Simulation summary

According to HSE06@PBE, Ge₂NBr in Pmn2₁, orthorhombic has a computed smallest valence-to-conduction band gap at the same k-point of 1.533 eV. At the SCAN level, the (10-10) surface of HfTi2N3 in P-3m1 (10.6 Å film) (remark: doubtful: it includes the strain energy of another functional's geometry) shows a surface energy per unit area of 2.70 J/m2. At the rSCAN level, NbHf₄C₃N₂ in Imm2, orthorhombic (remark: doubtful: it includes the strain energy of another functional's geometry) shows a formation energy from the elements of -1.45 eV per atom. According to PBE+D3(BJ), a sheet of 3R-MoS2 in R3m (3 layers) has a cleavage energy of 0.55 J/m2.